Computed values

According to r2SCAN with HSE06 band edges, Dy(Zr) in triclinic ordered Hf0.75Zr0.25O2 (P-1) has a zero phonon line (electron capture at charge 0) of 4.75 eV, a relaxation energy (electron capture at charge 0) of 1.05 eV, a mean phonon energy (electron capture at charge 0) of 50 meV, a lower bound on the Huang Rhys factor (electron capture at charge 0) of 21.1, a classical barrier to nonradiative capture (electron capture at charge 0) of 3.25 eV and an emission peak if radiative (electron capture at charge 0) of 3.70 eV.
At the r²SCAN level, the (10-1) surface of Mg4TiN4 (P-1) (ending in Mg over N, Mg, N, Mg and MgN, from the bulk band edges) shows an electron affinity of 2.11 eV.
At the r2SCAN with HSE06 band edges level, V(N) in baddeleyite-type NbON (P2_1/c) (remark: further charges may be stable) shows an emission width at 300 K (hole capture at charge +1) of 0.40 eV.
According to r²SCAN, orthorhombic ordered Mg0.5Zn0.5O (110) (Pna2_1) (ZnO termination above ZnO, from the bulk band edges) has an ionization energy of 6.78 eV.
According to r²SCAN, Sb migration by the interstitial mechanism in SnO (P4/nmm) (tetragonal, charge +1) has a migration barrier (within the (0 0 1) plane) of 0.54 eV and a upper bound on the migration barrier (in all three dimensions) of 1.48 eV.
According to r2SCAN+rVV10, hexagonal EuIn2P2 (0001) (P6_3/mmc) (In termination above P) has a surface energy of 1.12 J/m2.
At the r2SCAN with HSE06 band edges level, H(i) in tetragonal ZnBeSi2N4 (I-4) (under the most favorable growth conditions for the defect) shows a formation energy with Fermi level at valence band top (charge +1) of -0.75 eV and a formation energy with Fermi level at valence band top (charge -1) of 6.62 eV.
At the HSE level, T2-MgAl2C2 (10-10) (a half layer of Mg termination above AlC, from the bulk band edges) shows an electron affinity of 1.10 eV.
At the r²SCAN level, tetragonal LaAgIn5 (100) (P4/mmm) (3 In termination above LaAgIn2) shows a work function of 4.15 eV.
At the r2SCAN with HSE06 band edges level, Be(B) in monoclinic NdB3O6 (C2/c) (Wyckoff position 4e (0, 0.78, 0.25), at the chemical potential limit most favorable to the defect) (remark: further charges may be stable) shows a formation energy with Fermi level at valence band top (charge 0) of 1.46 eV and a formation energy with Fermi level at valence band top (charge -1) of 2.79 eV.
According to HSE, orthorhombic Ag2GeTeS2 (010) (Imm2) (Ag termination above S, from the bulk band edges) has an electron affinity of 4.60 eV.
At the r2SCAN with HSE06 band edges level, Ga(Ta) in monoclinic SrGaTaO5 (C2/c) shows a unpaired electrons (charge +1) of 1, a unpaired electrons (charge 0) of 0.00, a unpaired electrons (charge -1) of 1 and a unpaired electrons (charge -2) of 0.00.
At the r²SCAN level, tetragonal Cd2SnGeP4 (101) (I-4) (a half layer of P termination above Cd, P and Sn, from the bulk band edges) shows an ionization energy of 4.85 eV.
According to HSE06 on a learned potential's paths, V(Zn) migration in 6H-Ba3ZnSb2O9 (ion charge: 2, path: the easiest) has a migration barrier of 4.40 eV.
According to r2SCAN+U, tetragonal Ba2CoGe2O7 (100) (P-42_1m) (a half layer of CoO termination above O) has an empty surface states below conduction bottom of 0.54 eV and a tensile surface stress averaged over directions of 0.1 N/m.
At the r2SCAN+U level, double perovskite Mn2CrSbO6 (010) (2 O termination above MnO) shows a filled surface states above valence top of 0.21 eV, an empty surface states below conduction bottom of 0.74 eV and a tensile surface stress averaged over directions of 1.2 N/m.
According to r²SCAN, Ca3Ti2O7 (Cmc21) has a nearest neighbours (Ti–O) of 1.92 Å and a nearest neighbours (Ca–O) of 2.28 Å.
According to r²SCAN, the (001) surface of CrB-type ScSi (Cmcm) (ending in ScSi over ScSi) has a surface energy of 1.46 J/m2.
At the r2SCAN with HSE06 band edges level, K(Ba) in tetragonal BaAgSeF (P4/nmm) (under the most favorable growth conditions for the defect) shows a formation energy with Fermi level in mid gap of -0.49 eV.
According to r²SCAN, orthorhombic AgHfF5 (001) (Immm) (F termination above AgHfF3) has a surface energy of 0.24 J/m2.
At the r2SCAN+rVV10 with HSE06 band edges level, Zn on Cu's site in AgCuZnSnTe4 (I-4) shows a transition level above valence band (+1/0) of 0.43 eV and a transition level below conduction band (+1/0) of 0.01 eV.
At the r2SCAN+rVV10 level, a small hole polaron in tetragonal Ag2BeSnSe4 (I-4) (remark: no self-trapped carrier was found) shows a trapping energy of 0.00 eV.
According to r²SCAN, the Sr(Hf)-Mg(Hf) complex in monoclinic HfO2 (remark: Mg_Hf–Sr_Hf(-4) may not be converged) has a lowest energy found relative to the nearest pair (charge -4, 4.54 Å apart) of -0.10 eV.
At the r2SCAN with HSE06 band edges level, O(Cl) in matlockite-type NdOCl (remark: 4f levels left out) shows a transition level above valence band (+2/+1) of 0.59 eV, a transition level below conduction band (+2/+1) of 5.47 eV, a transition level above valence band (+1/0) of 1.82 eV, a transition level below conduction band (+1/0) of 4.25 eV, a transition level above valence band (0/-1) of 2.44 eV and a transition level below conduction band (0/-1) of 3.63 eV.